CoSi64 (cobalt silicide) (space group R-3m) by r²SCAN -> band gap pressure coefficient -9.9 meV/GPa, theoretical band-gap deformation potential dE_g/d ln V 0.97 eV, bulk modulus −V(∂P/∂V) 97.4 GPa
ZnNiScO4 (zinc nickel scandium oxide) (space group C2/c) by r²SCAN+U -> electron DOS mass m_de 2.3 m0, CB effective density of states at 300 K 9e+19 cm⁻³, energy separation to the next conduction band of the same spin 1.51 eV, valence-band hole effective mass 1.9 m0, DOS effective mass m*_DOS (holes) 2.6 m0, effective density of states for holes at T = 300 K 1e+20 cm⁻³
Na3Li3CoF8 (sodium lithium cobalt fluoride) (space group C2/m) by r²SCAN+U -> magnetic moment 0.00 μ_B/atom
Ni2S3 (space group R-3c) by r²SCAN -> average Bader volume of Ni 9.5 Å^3, average Bader volume of S 18.4 Å^3
C8H4F3NO3 (space group Pnma) by r²SCAN+rVV10 -> electron mass parallel to the b-axis 2.9 m0, electron mass parallel to the a-axis 5.6 m0, effective mass of electrons along the crystallographic c axis 5.7 m0
Cs2GeTe4 (space group Pnma) by r²SCAN+rVV10 -> E(VB) − E(VB−1) 0.00 eV
MgCO3·3H2O (space group P21/c) by r²SCAN+rVV10 -> theoretical minimum vertical gap between the valence and conduction bands 5.71 eV
Ba3Cu3Sc3InO12 (space group I222) by r²SCAN+U -> occupation n_5p per Ba atom 5.9, occupied Ba 5p band center relative to the valence band maximum -11.46 eV, occupation n_3d per Cu atom 9.3, occupied Cu 3d band center relative to the valence band maximum -4.01 eV, occupation n_3d per Sc atom 1.3, occupied Sc 3d band center relative to the valence band maximum -2.76 eV